DFT results

- InAlS₂ (C2/c, monoclinic): DFT (r2SCAN) (remark: doubtful) mh* (harmonic average over directions) 0.644 mₑ
- Ti3Pt3Ge2C (I-4m2): DFT (r2SCAN) mh* (harmonic average over directions) 0.560 mₑ